Simulation summary

| Crystal | Case | Theory | Remark | Energy of the highest occupied state of the initial slab, referenced to vacuum [eV] | E_LUMO − E_vac of the slab before reaction [eV] | Vacuum-aligned highest occupied level of the product slab, free of gaseous products [eV] | Vacuum-aligned lowest unoccupied level of the product slab, free of gaseous products [eV] |
|---|---|---|---|---|---|---|---|
| a-SiO2 with a free-OH surface coverage of 1.4 groups/nm² | etch step (*O)SiF3 + HF(g) → *OH + SiF4(g) (HF breaking the last Si-O back bond, with a neighbouring group of the surface as the proton's relay; once the site has reacted with 2 HF), at the Si atom initially coordinated to three F at 1.56, 1.57 and 1.58 Å and one O at 1.59 Å, breaking the 1.59 Å bond, 1.45 nm² supercell | r2SCAN+rVV10 | one patch of a glass that a learned potential made; one site of one small amorphous model; the surface is metastable, as it has a lower form | -7.97 | -2.32 | -7.47 | -1.81 |